DFT results

Cl/Al(111) at a coverage of 3.6 atoms/nm², recoil ejection of AlCl from the surface, kick along the outward normal to the group fragment of 1 Al and 1 Cl as a whole with ligands that it shared with its neighbours, which has 8 Al-Al and 1 Cl-Al bonds to the surface and whose Al lies 3.55 Å below the highest atom, 0.83 nm² cell at 0 K, one trajectory after a recoil of 4.001 eV; r2SCAN molecular dynamics; force pulling the fragment of 1 Al and 1 Cl back (at 15.56 fs) 1.08 eV/Å; force pulling the fragment of 1 Al and 1 Cl back (at 31.5 fs) 1.51 eV/Å; force pulling the fragment of 1 Al and 1 Cl back (at 47.99 fs) 1.52 eV/Å; force pulling the fragment of 1 Al and 1 Cl back (at 69.96 fs) 1.11 eV/Å; force pulling the fragment of 1 Al and 1 Cl back (at 93.29 fs) 0.85 eV/Å; force pulling the fragment of 1 Al and 1 Cl back (at 124.46 fs) 0.51 eV/Å